Calculated properties

Formula & Symmetry & System & Functional & Remark & Result & experiment \\
\hline
Li2Al & C2/m & - & r²SCAN & - & softest optical mode frequency at q = 0 (negative if unstable) 145.8 cm⁻¹ & - \\
ordered Mg0.4Cd0.6Se0.6Te0.4 & R3m & -3.6% axial strain along [0001] at fixed cross-section & HSE & - & softest optical mode frequency at q = 0 (negative if unstable) 22.03 cm⁻¹ & - \\
SrCaCdGa & F-43m & - & SevenNet-0 (machine-learned potential) & - & softest optical mode frequency at q = 0 (negative if unstable) 46.95 cm⁻¹ & - \\
Cr3Si & Pm-3n & -3.6% biaxial strain in the (110) plane, other dimensions held & GGA-PBEsol & - & softest optical mode frequency at q = 0 (negative if unstable) 234.8 cm⁻¹ & - \\
Cu3SbTe4 & I-42m & - & GGA-PBEsol & metallic, and in good metals electrons carry most of the heat; the lattice part leaves out scattering by electrons, so may be too high & softest optical mode frequency at q = 0 (negative if unstable) 49.23 cm⁻¹; lattice thermal conductivity (κ_xx + κ_yy + κ_zz)/3 at 300 K 5.011 W/m-K; lattice thermal conductivity perpendicular to the c axis at 300 K 5.174 W/m-K; c-axis lattice thermal conductivity at 300 K 4.684 W/m-K; direction-averaged lattice contribution to the thermal conductivity at 300 K with every element isotopically pure 5.073 W/m-K & Cu3SbTe4 (phase not stated): thermal conductivity = 5 W/(m K) (300 K) \\
orthorhombic BeSiN2 & Pna21 & +1.6% biaxial strain in the (001) plane, other dimensions held & GGA-PBEsol & - & softest optical mode frequency at q = 0 (negative if unstable) 288.3 cm⁻¹; average electronic part of the relative permittivity 4.625; n_avg (long-wavelength limit, mean over directions) 2.151 & - \\
HfTiMoNi & P4mm & - & PET-OMat-S (machine-learned potential) & - & softest optical mode frequency at q = 0 (negative if unstable) 95.25 cm⁻¹ & - \\
MgY2HfO6 & R-3 & - & GGA-PBEsol & - & softest optical mode frequency at q = 0 (negative if unstable) 124.0 cm⁻¹; average electronic part of the relative permittivity 4.234; lattice thermal conductivity (κ_xx + κ_yy + κ_zz)/3 at 300 K 4.485 W/m-K; lattice thermal conductivity perpendicular to the c axis at 300 K 5.521 W/m-K; c-axis lattice thermal conductivity at 300 K 2.412 W/m-K; direction-averaged lattice contribution to the thermal conductivity at 300 K with every element isotopically pure 4.490 W/m-K & - \\
A7 Sb & - & sheared by +3.38% between the [1-100] and [0001] axes & GGA-PBEsol & - & softest optical mode frequency at q = 0 (negative if unstable) 86.51 cm⁻¹ & - \\
AlSe & R3m & - & r2SCAN+D3(BJ) & - & softest optical mode frequency at q = 0 (negative if unstable) 66.48 cm⁻¹; lattice thermal conductivity (κ_xx + κ_yy + κ_zz)/3 at 300 K 25.40 W/m-K; lattice thermal conductivity perpendicular to the c axis at 300 K 37.23 W/m-K; c-axis lattice thermal conductivity at 300 K 1.723 W/m-K; direction-averaged lattice contribution to the thermal conductivity at 300 K with every element isotopically pure 29.04 W/m-K & - \\
RbScO2 & I-42d & at 3 GPa & GGA-PBEsol & - & softest optical mode frequency at q = 0 (negative if unstable) 85.69 cm⁻¹; average electronic part of the relative permittivity 3.381; n_avg (long-wavelength limit, mean over directions) 1.839; birefringence n_∥ − n_⊥ relative to the optic axis -0.054 & - \\
ordered ZnS0.75Se0.25 & I4/mmm & - & r²SCAN & - & softest optical mode frequency at q = 0 (negative if unstable) -25.65 cm⁻¹ & - \\